Calculated properties

KSrCO3F [P-6m2] | DFT (PBEsol) | formation energy -2.49 eV per atom
ordered Cd0.5Zn0.25Hg0.25Te [Pmm2] | N12 (remark: doubtful: it includes the strain energy of another functional's geometry) | formation energy -0.32 eV per atom
ordered KPbAs0.5Sb0.25P0.25 [Cm] | LAK (remark: doubtful: it includes the strain energy of another functional's geometry) | formation energy -0.43 eV per atom
CaInSn4 [Immm] | DFT (PBEsol) | formation energy -0.28 eV per atom
Zn5S2Se2Te [P-1] | OFR2 (remark: doubtful: it includes the strain energy of another functional's geometry) | formation energy -0.47 eV per atom
BaMgAg2Ta2O8 [P-3] | SevenNet-0 (machine-learned potential) | formation energy -2.27 eV per atom
Rb2LiInH6 [Fm-3m] | DFT-LDA (remark: doubtful: it includes the strain energy of another functional's geometry) | formation energy -0.27 eV per atom
MgMoF6 [P63/mmc] | DFT (PBEsol) | formation energy -2.26 eV per atom
Cr2AuSe4 [Fd-3m] | DFT-LDA | formation energy -0.28 eV per atom
Ag4SnBi [F-43m] | hybrid DFT (HSE06) | formation energy 0.06 eV per atom
In4Al2P3As3 [P3m1] | DFT (PBEsol) | formation energy -0.26 eV per atom
HfTiSi [P4/nmm] | RPA@r²SCAN | formation energy -0.69 eV per atom
Y2HfCu6 [P6/mmm] | DFT-LDA (remark: doubtful: it includes the strain energy of another functional's geometry) | formation energy -0.15 eV per atom
Pb2CdSnTe4 [R3m] | hybrid DFT (HSE06) | formation energy -0.40 eV per atom
ordered Sc0.5Ga2.5BN4 [P3m1] | PET-OMat-S (machine-learned potential) | formation energy -0.51 eV per atom
WAlO4 [Cmmm] | r²SCAN+rVV10 | formation energy -2.73 eV per atom
Ta3Sc2S6 [R32] | PET-MAD-S 1.6 (machine-learned potential) | formation energy -1.52 eV per atom
C4H6N2Se3 [P21/c] | r²SCAN+D3(BJ) | formation energy 0.09 eV per atom
ordered W0.25Mo0.75S1.75Te0.25 [P3m1] | r²SCAN+D3(BJ) | formation energy -0.91 eV per atom
ordered Cr3Sn0.5Si0.5 [P3] | PET-OMat-S (machine-learned potential) | formation energy -0.01 eV per atom
C9F5N [P-1] | rVV10 | formation energy -0.34 eV per atom
Ba2Ca2SbBiS [I4mm] | hybrid DFT (HSE06) | formation energy -1.50 eV per atom
PtMoTe4 [C2/m] | r²SCAN+rVV10 | formation energy -0.17 eV per atom
CrIr4 [I4/m] | rMS-RPBEl (remark: doubtful: it includes the strain energy of another functional's geometry) | formation energy -0.09 eV per atom
Mg2AgGaTe3Se [Cc] | DFT (PBEsol) | formation energy -0.56 eV per atom
SrIrRhO6 [P-31m] | DFT-LDA (remark: doubtful: it includes the strain energy of another functional's geometry) | formation energy -1.69 eV per atom
ZrWO4 [I41/amd] | DFT (PBEsol) | formation energy -2.45 eV per atom
Sc2Pd4ZnIn [C2] | BEEF-vdW (remark: doubtful: it includes the strain energy of another functional's geometry) | formation energy -0.76 eV per atom
C8H19AlCl2N2 [P21] | rVV10 | formation energy -0.35 eV per atom
CoPt4 [I4/mmm] | r²SCAN-L | formation energy -0.05 eV per atom
Ru3PtNi2 [Pmma] | SevenNet-0 (machine-learned potential) | formation energy 0.10 eV per atom
CsInCdCl6 [P312] | PET-OMAD-S (machine-learned potential) | formation energy -1.38 eV per atom